Computed values

compound; symmetry; case; theory; remark; result
Pb2CaB6O12; R-3; biaxially strained by -2.25% in the (0001) plane, cell otherwise fixed; r²SCAN+rVV10; -; "mean distance to the nearest neighbour 1.505 Å; shortest distance from B to its first shell of neighbours 1.325 Å; longest distance from B to its first shell of neighbours 1.395 Å"
CdCr2VO6; R3; +3% strain along [11-20], no Poisson relaxation; DFT-r2SCAN; doubtful: the cells may differ in a second way, such as a distortion that only some of them made, so their differences needn't come from the stated change; "mean distance to the nearest neighbour 1.967 Å; shortest distance from O to its first shell of neighbours 1.836 Å"
C12H4Br4Se2S4; P-1; keeping the C12H4I4Se2S4 lattice; r²SCAN+rVV10; -; "mean distance to the nearest neighbour 1.463 Å; mean distance from the Br site to its first shell of neighbours 1.900 Å"
ordered InAs0.5P0.5; P4/mmm; shear strain of +2.25% between the [001] and [110] directions; DFT-r2SCAN; -; "mean distance to the nearest neighbour 2.792 Å; shortest distance from P to its first shell of neighbours 2.792 Å; longest distance from P to its first shell of neighbours 2.811 Å"
Ge2Al2S5; P-3m1; keeping the Ge2Ga2S5 lattice; r²SCAN+rVV10; -; "mean distance to the nearest neighbour 2.509 Å; mean distance from the Al site to its 3 nearest neighbours 2.344 Å"
V2PtNi3; P4/mmm; on the lattice of V2FeNi3; DFT-PBEsol; -; "mean distance to the nearest neighbour 2.479 Å; mean distance from the Pt site to its 12 nearest neighbours 2.561 Å"
La2Mo2C3; C2/m; keeping the Y2Mo2C3 lattice; DFT-r2SCAN; -; "mean distance to the nearest neighbour 2.195 Å; mean distance from the La site to its 5 nearest neighbours 2.593 Å"
Sc5CuSe6S2; R3m; biaxially strained by +1% in the (0001) plane, cell otherwise fixed; DFT-HSE06; -; "mean distance to the nearest neighbour 2.526 Å; shortest distance from Sc to its first shell of neighbours 2.467 Å; longest distance from Sc to its first shell of neighbours 2.767 Å"